HfO₂/nitrided SiO₂ bilayer on a (001)-oriented silicon substrate, Si dangling bond (backed by three Si) (charge +1; 1.3 Å into the Si from the Si/SiO2 interface at the channel's upper face; nearest its centre are Si at 0.0 Å, Si at 2.3 Å and Si at 2.3 Å) in a stack | PBEsol on HSE06 geometries (remark: atoms' shifts narrowly missed their lab check; one small model of the interface) | defect-induced Si 2p BE shift in the initial-state approximation (one atom, 0.0 Å from the defect center) 1.38 eV | change in Si 2p binding energy on introducing the defect (initial-state model, single-atom value, 3rd highest among 3 kinds of site 2.3 Å from the defect centre) 0.27 eV | defect-induced Si 2p XPS binding energy shift in the initial-state approximation for an atom located 2.3 Å from the center of the defect, ranked 2nd of the 3 types there in descending order of value 0.39 eV | initial-state contribution to the defect-induced Si 2p binding-energy shift ΔEB of an individual atom 2.3 Å from the defect center (algebraically largest of 3 distinct shifts at that distance) 0.72 eV | defect-induced O 1s BE shift in the initial-state approximation (one atom, 2.8 Å from the defect center) 0.38 eV | defect-induced ΔEB(Si 2p) (initial state, one atom 3.0 Å from the defect center, lower of 2 distinct values there) 0.39 eV
SiO₂-covered Si(111), O vacancy (charge 0; 2.2 Å into the amorphous SiO2 from the interface; nearest its centre are Si at 1.3 Å, Si at 1.4 Å and O at 2.2 Å) in a stack | PBEsol on HSE06 geometries (remark: atoms' shifts narrowly missed their lab check; one small model of the interface) | defect-induced Si 2p BE shift in the initial-state approximation (one atom, 1.3 Å from the defect center) -0.20 eV | defect-induced Si 2p BE shift in the initial-state approximation (one atom, 1.4 Å from the defect center) -0.27 eV | defect-induced O 1s BE shift in the initial-state approximation (one atom, 2.2 Å from the defect center) 0.01 eV | defect-induced O 1s BE shift in the initial-state approximation (one atom, 2.3 Å from the defect center) 0.03 eV | defect-induced O 1s BE shift in the initial-state approximation (one atom, 2.4 Å from the defect center) -0.03 eV | defect-induced O 1s BE shift in the initial-state approximation (one atom, 2.5 Å from the defect center) 0.04 eV
SiO₂/Si₃N₄ (model 2), Si dangling bond (backed by three N) (charge -1; 5.4 Å into the amorphous Si3N4 from the interface; nearest its centre are Si at 0.0 Å, N at 1.7 Å and N at 1.7 Å) in a stack | PBEsol on HSE06 geometries (remark: atoms' shifts narrowly missed their lab check; one small model of the interface; the defect has rebonded away from its first site) | defect-induced Si 2p BE shift in the initial-state approximation (one atom, 0.0 Å from the defect center) -0.16 eV | defect-induced initial-state N 1s binding-energy shift averaged over 2 atoms 1.7 Å from the defect center (lower-valued of 2 site types at that distance) -0.27 eV | initial-state N 1s BE shift due to the defect for the atom with the higher of 2 distinct values 1.7 Å from its center -0.15 eV | defect-induced Si 2p BE shift in the initial-state approximation (one atom, 2.3 Å from the defect center) -0.92 eV | defect-induced Si 2p BE shift in the initial-state approximation (one atom, 2.8 Å from the defect center) -0.21 eV | defect-induced Si 2p BE shift in the initial-state approximation (one atom, 2.9 Å from the defect center) -0.25 eV